{"formula": "Au6Sb3Te2Se", "sg": "Cm", "xc": "r2SCAN meta-GGA", "volume [Å³ per atom]": 23.4}
{"formula": "InBPSb", "sg": "Pmm2, No. 25", "xc": "DFT (PBEsol)", "volume [Å³ per atom]": 20.5}
{"formula": "half-Heusler VCoGe", "xc": "DFT (PBEsol)", "volume [Å³ per atom]": 13.5}
{"formula": "InGa3As4", "sg": "R3m, No. 160", "xc": "DFT-LDA", "volume [Å³ per atom]": 23.6}